First-principles data

| Crystal | Space group | Case | Theory | Mean distance to the nearest neighbour [Å] | Distance between the film's outermost nuclei [Å] | Shortest distance between two atoms [Å] |
|---|---|---|---|---|---|---|
| AlZnZr2 | Amm2, #38 | (010) surface, t_film = 5.0 Å | DFT (r2SCAN) | 2.666 | 3.025 | 2.517 |
| MoNb2ZrN4 | P3m1, #156 | (11-20) surface, t_film = 4.5 Å | DFT (r2SCAN) | 2.030 | 3.037 | 1.973 |
| HfN (hafnium nitride) | P63/mmc, #194 | (10-10) surface, t_film = 10.8 Å | DFT (r2SCAN) | 2.216 | 9.514 | 2.171 |
| Sn2CuSr | Cmcm, #63 | (001) surface, t_film = 6.8 Å | DFT (PBEsol) | 2.808 | 5.079 | 2.587 |